According to r²SCAN, orthorhombic La$_5$RhAg$_2$ [No. 62] has a first-neighbor distance r(La–Rh) of 2.79 angstrom and a first-neighbor distance r(La–Ag) of 3.17 angstrom.

At the r²SCAN level, tetragonal ScZr$_2$P$_2$ [No. 127] shows a Sc 3d projected DOS at the Fermi level (states/eV per Sc atom) of 0.67, a Zr 4d projected DOS at the Fermi level (states/eV per Zr atom) of 0.63 and a P 3p projected DOS at the Fermi level (states/eV per P atom) of 0.043.

According to r²SCAN, Tb2TiO5 [Pnma] has a m$_e$* along b of 1.6 m₀ and an electron effective mass m$_e$* along the c direction of 1.8 m₀.

According to r²SCAN, monoclinic Sc$_3$Zr$_2$TiN$_6$ [No. 12] has a Sc 3d projected DOS at the Fermi level (states/eV per Sc atom) of 0.25, a Zr 4d projected DOS at the Fermi level (states/eV per Zr atom) of 0.40, a Ti 3d projected DOS at the Fermi level (states/eV per Ti atom) of 1.17 and a N 2p projected DOS at the Fermi level (states/eV per N atom) of 0.091.